First-principles data

Crystal; Symmetry; Method; Computed direct band gap [eV]
rhombohedral Na₄BaP₂; R3̄m; hybrid DFT (HSE06); 1.62